Crystal, Space group, Case, Theory, Remark, Result
Co₅Fe₃, "Pmm2, No. 25", -, PBE, -, d_max from Fe to its first coordination shell 2.468 angstrom
B₂CoFe, "Pmn2₁, No. 31", -, PBE, -, d_max from Fe to its first coordination shell 2.157 angstrom
Co₂Fe₃Ni, "Cmmm, No. 65", +2% biaxial strain parallel to (001), PBE, -, d_max from Fe to its first coordination shell 2.910 angstrom; perpendicular strain ε⊥ along the (001) normal -3.572 %
FeNi, "C2/m, No. 12", uniaxially strained by -1.5% along [010], PBE, -, d_max from Fe to its first coordination shell 2.558 angstrom; average Poisson strain 0.409 %
iron digermanide, "Fmmm, No. 69", P = 20 GPa, PBEsol, -, d_max from Fe to its first coordination shell 2.431 angstrom; volumetric strain -9.776 %
Mn2FePtNi12, Pmmm, +2% biaxial strain in the (010) plane, PBEsol, -, d_max from Fe to its first coordination shell 2.542 angstrom; perpendicular strain ε⊥ along the (010) normal -2.420 %
Fe₃Mo₃Si₆Zr, "Cmm2, No. 35", P = 20 GPa, PBE, not the ground state, d_max from Fe to its first coordination shell 2.621 angstrom; volumetric strain -8.947 %
Co₅Fe₈Pd₃, "Cmm2, No. 35", -1.5% biaxial strain parallel to (001), PBE, -, d_max from Fe to its first coordination shell 3.062 angstrom; perpendicular strain ε⊥ along the (001) normal 1.519 %
BiCr₃Fe₃Ga, "Pm, No. 6", uniaxially strained by -3% along [100], PBEsol, doubtful, d_max from Fe to its first coordination shell 3.243 angstrom; average Poisson strain 2.031 %
FePtNi2, Pmm2, -3% biaxial strain in the (001) plane, PBE, -, d_max from Fe to its first coordination shell 2.730 angstrom; perpendicular strain ε⊥ along the (001) normal 3.433 %
FeNiP, "Pm, No. 6", +2% biaxial strain parallel to (010), PBE, -, d_max from Fe to its first coordination shell 2.724 angstrom; perpendicular strain ε⊥ along the (010) normal -2.307 %
FeP₂S₆V, "C2, No. 5", P = 4 GPa, rVV10, -, d_max from Fe to its first coordination shell 2.638 angstrom; volumetric strain -8.301 %
FeNbSe₄, "P2/m, No. 10", P = 2 GPa, rev-vdW-DF2, -, d_max from Fe to its first coordination shell 2.457 angstrom; volumetric strain -4.557 %
BFeNi, "Ima2, No. 46", uniaxially strained by -2.4% along [010], PBEsol, -, d_max from Fe to its first coordination shell 2.696 angstrom; average Poisson strain 0.751 %
Fe₆Ga₆Hf, "Immm, No. 71", +3% biaxial strain parallel to (001), LDA, -, d_max from Fe to its first coordination shell 2.603 angstrom; perpendicular strain ε⊥ along the (001) normal -1.783 %
MnP-type iron arsenide, "Pnma, No. 62", -, PBE, -, d_max from Fe to its first coordination shell 2.495 angstrom
Fe₂NiPt, "P2/m, No. 10", +0.75% biaxial strain parallel to (001), PBE, -, d_max from Fe to its first coordination shell 2.683 angstrom; perpendicular strain ε⊥ along the (001) normal -0.456 %
CoCuFe₂, "P2/m, No. 10", +1.2% biaxial strain parallel to (001), PBE, -, d_max from Fe to its first coordination shell 2.575 angstrom; perpendicular strain ε⊥ along the (001) normal -0.690 %
Fe₅Ni₃, "Cmmm, No. 65", -, LDA, doubtful, d_max from Fe to its first coordination shell 2.453 angstrom
B₂Fe₃Ni, "Fmm2, No. 42", uniaxially strained by -3% along [001], PBEsol, -, d_max from Fe to its first coordination shell 2.676 angstrom; average Poisson strain 0.983 %
B₂FeNi, "Amm2, No. 38", uniaxially strained by -0.75% along [100], PBE, -, d_max from Fe to its first coordination shell 2.150 angstrom; average Poisson strain 0.257 %
CoFe₇, "Immm, No. 71", +0.5% biaxial strain parallel to (001), PBEsol, -, d_max from Fe to its first coordination shell 2.433 angstrom; perpendicular strain ε⊥ along the (001) normal -0.382 %
Fe3P2O10, C2/m, -1% uniaxial strain along [100], PBE, -, d_max from Fe to its first coordination shell 2.090 angstrom; average Poisson strain 0.204 %
Co₄Fe, "C2/m, No. 12", uniaxially strained by +1% along [100], PBEsol, -, d_max from Fe to its first coordination shell 2.498 angstrom; average Poisson strain -0.255 %
MnFe2Pd2Ni7, Pmm2, +0.8% uniaxial strain along [010], PBE, -, d_max from Fe to its first coordination shell 2.623 angstrom; average Poisson strain -0.280 %
goethite (HFeO2), Pnma, +0.5% uniaxial strain along [100], PBE, -, d_max from Fe to its first coordination shell 2.163 angstrom; average Poisson strain -0.153 %
CoFe₂Ir₃Pt₂, "Pmm2, No. 25", -2% biaxial strain parallel to (010), PBEsol, -, d_max from Fe to its first coordination shell 2.728 angstrom; perpendicular strain ε⊥ along the (010) normal 2.060 %
Co₇Fe₃, "Amm2, No. 38", -, PBEsol, -, d_max from Fe to its first coordination shell 2.488 angstrom
Fe5Co2, Fmmm, +2.4% biaxial strain in the (001) plane, PBE, -, d_max from Fe to its first coordination shell 2.523 angstrom; perpendicular strain ε⊥ along the (001) normal -1.813 %
C₂CoFeLu₂, "Pmmm, No. 47", +2.4% biaxial strain parallel to (100), PBEsol, -, d_max from Fe to its first coordination shell 1.845 angstrom; perpendicular strain ε⊥ along the (100) normal -0.639 %
FeMo₂, "Fmmm, No. 69", uniaxially strained by +3% along [001], PBE, -, d_max from Fe to its first coordination shell 3.118 angstrom; average Poisson strain -0.781 %
B₄Fe₅Mn₅Si₂, "Cm, No. 8", -2% biaxial strain parallel to (001), PBEsol, -, d_max from Fe to its first coordination shell 2.497 angstrom; perpendicular strain ε⊥ along the (001) normal 1.334 %